- Sn2SiS4 (P21/c), 119Sn Mössbauer spectrum: r2SCAN+rVV10 mean isomer shift δ with respect to CaSnO3 or SnO2 3.61 mm/s